First-principles data

Within rev-vdW-DF2, adsorbed BH2OC(CH3)(CHC(CH3)(O)) on Rh(111) (remark: some starts fell apart, so it may be short-lived) is found to have a longest O-C bond length within the adsorbate of 1.45 Å and a longest C-C bond length within the adsorbate of 1.51 Å.
Within rev-vdW-DF2, O-precovered Ru(0001) (5.9 O per nm²) with adsorbed CO2 (1.02 nm² cell) is found to have a longest O-C bond length within the adsorbate of 1.18 Å.